First-principles data

Calculations on F on O's site in rutile TiO2 [P42/mnm] (charge 0, spin 1/2, about Cs symmetry, nucleus: Ti with 6 O at 1.92 to 2.00 Å, 3.5 Å from the atom with the most spin) with DD-PBE0 on HSE06 geometries (remark: hardly checked against measurements for such a metal; the orbital term is left out, and may be large) yield an axial ⁴⁷Ti hyperfine coupling b (A∥ = a + 2b) of -0.60 MHz.